Calculated properties

Compound	Symmetry	Functional	Remark	Calculated energy difference ΔE (absorption onset minus band gap) [eV]	Direct optical absorption onset E_onset at 10 μm⁻¹ [eV]	α at 589 nm (direct transitions only) [per μm]	Maximum theoretical PV efficiency for a 0.5-micrometer-thick absorber (direct absorption only) [%]
bismuth copper iridium oxide (BiCuIrO6)	Pc, monoclinic	r2SCAN shifted to the HSE06 gap	-	0.14	1.35	43	28.5
TiP2S6	Fdd2	r2SCAN shifted to the HSE06 gap	-	0.03	2.46	0.00	14.1
Li2YbGeO2S2	C2, monoclinic	r2SCAN shifted to the HSE06 gap	-	0.23	2.77	0.00	11.8
HoCuS2	Pnma	r2SCAN shifted to the HSE06 gap	4f levels left out	0.31	3.31	0.00	4.9
Sn2TeBr2	R-3m	r2SCAN+rVV10 shifted to the HSE06 gap	-	0.37	2.27	4.8	21.9
thallium calcium titanium chloride (TlCaTiCl6)	C2/c, monoclinic	r2SCAN+U+rVV10 shifted to the HSE06 gap	-	0.16	4.70	0.00	2.8
C15H18N2O5	P-1	r2SCAN+rVV10 shifted to the HSE06 gap	-	0.06	3.41	0.00	1.6
C16H8O3	P-1	r2SCAN+rVV10 shifted to the HSE06 gap	-	0.01	2.79	0.00	7.0